DFT results

IrSn4 [Ccce], r2SCAN structure, axes c < a < b by HSE06 -> ρ₀λ product along a (constant mean free path approximation) 17.8 ×10⁻¹⁶ Ω m², (ρ₀λ)_b, constant mean free path 24.8 ×10⁻¹⁶ Ω m², c-axis ρ₀λ figure of merit in the constant-mean-free-path approximation 18.5 ×10⁻¹⁶ Ω m², resistivity × mean free path (constant MFP, based on direction-averaged conductivity) 19.9 ×10⁻¹⁶ Ω m²
CH3F(ads) → CH3(ads) + F(ads) on the Mo(110) surface by rev-vdW-DF2 -> length of the breaking C-F bond in the transition state 1.90 Å, ν_imag of the transition state (magnitude, slab frozen) 499 cm-1, Bader charge on the adsorbate in the transition state (net) -0.37 e, ΔE_ZPE‡ for the forward reaction -0.12 eV
nickel disilicide [Fm-3m], freestanding (100) thin film (t = 2.87 nm), 21 atomic layers, both faces Si-terminated by RPBE on rescaled r2SCAN geometries -> electronic density of states at the Fermi energy, N(E_F) 0.281 states/(eV atom)
single Ir adatom on a pseudomorphic Cu monolayer on Ir(111) by transition-state theory on r2SCAN+rVV10 (remark: not checked against measurements; the added element's arrangement is assumed; the prefactor is assumed, and may be tenfold off) -> rate per path of the adatom exchange mechanism with a surface-layer atom at 25 °C 5.1e+08 s⁻¹, rate per path of the adatom exchange mechanism with a surface-layer atom at 100 °C 2.8e+09 s⁻¹, rate per path of the adatom exchange mechanism with a surface-layer atom at 250 °C 1.9e+10 s⁻¹, rate per path of the adatom exchange mechanism with a surface-layer atom at 400 °C 5.5e+10 s⁻¹